First-principles data

Calculations on a neutral H interstitial defect (H_i) in ZnRh3 (#194) (24-atom supercell, Rh-rich conditions) with PBEsol yield a ΔEf of -0.2 eV.

With PBEsol, we obtain for substitutional Pb on the Tl site (Pb_Tl) in TlCl (#225) (1-in-16 replacement) a substitutional energy of 1.2 eV.

Calculations on Ba2MgZn3Si4 (P-4m2) with HSE06 yield an electronic density of states near the Fermi level (within about 0.4 eV) of 0.192 states/eV per atom.

Experiment gives Cd0.75Hg0.25Te (alloy, F-43m) an optical gap of 1.15 eV (film, electrodeposited as x = 0.72, annealed at 300 C with Hg loss, optical absorption). With LDA, we obtain for a (11-20)-oriented ordered Cd0.75Hg0.25Te surface (#156) (slab thickness = 9.2 Å) a calculated minimum vertical band gap of 1.450 eV.

Calculations on a (010)-oriented GaCo4Y4 surface (#12) (slab thickness = 8.0 Å) with PBEsol yield a surface energy of 1.5 J m⁻².

With BLYP+D3, we obtain for Al5P4Sb (I-4) a calculated energy band gap of 1.6 eV.

Calculations on a (10-10)-oriented CrAuTe2 surface (#166) (slab thickness = 6.8 Å) with optPBE-vdW yield a magnetic moment of 0.8 μB/atom.

Calculations on substitutional Sc on the Zr site (Sc_Zr) in ZrCs2O3 (#63) (1-in-6 replacement) with r2SCAN yield a unit-cell parameter a of 11.33 Å, a unit-cell parameter b of 7.724 Å, a lattice parameter c of 5.956 Å, an average distance from the dopant site to its 5 nearest neighbors of 2.071 Å and a relative variation of the volume per atom of -0.230 %.

Calculations on a neutral H interstitial defect (H_i) in MnHgF6 (#148) (32-atom supercell) with LDA yield a net spin magnetic moment per cell of 13 Bohr magnetons and a maximum spin magnetic moment on a single atom of 3.772 Bohr magnetons.

With PBEsol, we obtain for EuCuAuGe2 (F222) an electronic density of states near the Fermi level (within about 0.4 eV) of 1.585 states/eV per atom, a spin polarization near EF of 81.01 %, a maximum spin magnetic moment on a single atom of 6.474 Bohr magnetons and an enthalpy of mixing ΔH_mix from the I4/mmm end members EuCu2Ge2 and EuAu2Ge2 of 7.640 meV per atom.

With r2SCAN, we obtain for substitutional B on the C site (B_C) in Al2Nb3C (#213) (1-in-4 replacement) a unit-cell parameter a of 7.120 Å, an average distance from the dopant site to its 6 nearest neighbors of 2.268 Å and a relative variation of the volume per atom of 1.054 %.

Calculations on Mg7In2Ga2 (C2/m) with HSE06 yield a calculated energy band gap of 0.0 eV.